Simulation summary

Nb on Hf's site in Hf3ZrO8 (P-1) (site 2i at 0.22 0.21 0.98, in the growth that favours it most) was studied in r²SCAN with HSE06 band edges (remark: further charges may be stable), where its defect formation energy with E<sub>F</sub> halfway between the VBM and CBM equals -0.66 eV.
Within r²SCAN with HSE06 band edges, substitutional Al on the Ge site in tetragonal Ca<sub>2</sub>Ge<sub>7</sub>O<sub>16</sub> (No. 117) (Wyckoff site 4g, x = 0.37, y = 0.87, z = 0, growth conditions minimizing the defect's E<sub>form</sub>) is found to have a defect formation energy with E<sub>F</sub> halfway between the VBM and CBM of 0.95 eV.
Within r²SCAN with HSE06 band edges, Si on the Al site in α-spodumene (LiAlSi<sub>2</sub>O<sub>6</sub>) (in the growth regime where the defect forms most readily) is found to have a defect formation energy with E<sub>F</sub> halfway between the VBM and CBM of 0.57 eV.
Substitutional Y on the Ba site in cubic BaLa<sub>2</sub>O<sub>4</sub> (No. 227) (in the growth regime where the defect forms most readily) was studied in r²SCAN with HSE06 band edges (remark: further charges may be stable), where its defect formation energy with E<sub>F</sub> halfway between the VBM and CBM equals -0.21 eV.
Substitutional Nb on the Zr site in monoclinic ZrSnF<sub>6</sub> (No. 13) (in the growth regime where the defect forms most readily) was studied in r²SCAN+rVV10 with HSE06 band edges, where its defect formation energy with E<sub>F</sub> halfway between the VBM and CBM equals 0.15 eV.
Substitutional La on the Ba site in hexagonal barium aluminate (No. 173) (2a site (0, 0, 0), most favorable growth conditions for the defect) was studied in r²SCAN with HSE06 band edges (remark: further charges may be stable), where its defect formation energy with E<sub>F</sub> halfway between the VBM and CBM equals -0.83 eV.
Substitutional Mg on the In site in rhombohedral Y<sub>3</sub>InO<sub>6</sub> (No. 148) (3a site (0, 0, 0), most favorable growth conditions for the defect) was studied in r²SCAN with HSE06 band edges, where its defect formation energy with E<sub>F</sub> halfway between the VBM and CBM equals 0.20 eV.
Within r²SCAN with HSE06 band edges, substitutional S on the N site in tetragonal BaHfN<sub>2</sub> (No. 129) (2c site (0.25, 0.25, 0.68), most favorable growth conditions for this defect) (remark: further charges may be stable) is found to have a defect formation energy with E<sub>F</sub> halfway between the VBM and CBM of 0.82 eV.
Within r²SCAN with HSE06 band edges, Mg on Ta's site in MgTa2O6 (P42/mnm) (in the growth that favours it most) (remark: further charges may be stable) is found to have a defect formation energy with E<sub>F</sub> halfway between the VBM and CBM of 0.75 eV.
Within r²SCAN with HSE06 band edges, substitutional Al on the Ge site in pseudowollastonite-type barium germanate (4e position (0, 0.83, 0.25), grown under conditions most conducive to this defect) is found to have a defect formation energy with E<sub>F</sub> halfway between the VBM and CBM of 0.82 eV.
Within r²SCAN with HSE06 band edges, substitutional Cd on the Ag site in monoclinic silver permanganate (No. 14) (μ<sub>i</sub> fixed by the host's decomposition phases) (remark: further charges may be stable) is found to have a defect formation energy with E<sub>F</sub> halfway between the VBM and CBM of 0.46 eV.
Within r²SCAN with HSE06 band edges, Mn on In's site in In2S3 (R-3c) (in the growth that favours it most) is found to have a defect formation energy with E<sub>F</sub> halfway between the VBM and CBM of 0.74 eV.
Within r²SCAN+rVV10 with HSE06 band edges, Mn on Mg's site in MgGeSb2 (I-42d) (in the growth that favours it most) is found to have a defect formation energy with E<sub>F</sub> halfway between the VBM and CBM of 0.40 eV.
Hf on the Ti site in tetragonal Ba<sub>2</sub>HfTiO<sub>6</sub> (No. 99) (in the growth regime where the defect forms most readily) was studied in r²SCAN with HSE06 band edges, where its defect formation energy with E<sub>F</sub> halfway between the VBM and CBM equals 0.23 eV.
Within r²SCAN with HSE06 band edges, Ge on the Ti site in orthorhombic Ti<sub>3</sub>GeO<sub>8</sub> (No. 21) (2a site (0, 0, 0), most favorable growth conditions for the defect) is found to have a defect formation energy with E<sub>F</sub> halfway between the VBM and CBM of 0.32 eV.
Substitutional Sn on the In site in Rh2O3(II)-type indium oxide (in the growth regime where the defect forms most readily) was studied in r²SCAN with HSE06 band edges (remark: further charges may be stable; Its formation energy is below zero at every Fermi level, so either the crystal takes up this defect in bulk, or a competing phase that would limit it isn't listed), where its defect formation energy with E<sub>F</sub> halfway between the VBM and CBM equals -1.74 eV.